Simulation summary

formula, system, method, remark, thermochemical threshold energy at 0 K [eV]
e⁻ + MoF5(hmds) → MoF5 + hmds⁻ (gas-phase DEA), hmds: bis(trimethylsilyl)amido, PBE0-D3(BJ)//ωB97X-D3(BJ), not checked against measurements, -0.07
gas-phase ion-pair formation e⁻ + ScCp2(SiH3) → ScCp(SiH3)⁺ + Cp⁻ + e⁻, -, r²SCAN-D4//ωB97X-D3(BJ), not checked against measurements, 8.63
dissociative electron attachment to gas-phase Cr(C6H6) giving Cr⁻ + C6H6, -, r²SCAN-D4//ωB97X-D3(BJ), not checked against measurements, -0.06
the gas-phase dissociative electron attachment e⁻ + VCl3(OSiMe3) → VCl3 + OSiMe3⁻, -, B2GP-PLYP-D3(BJ)//ωB97X-D3(BJ), not checked against measurements, 1.46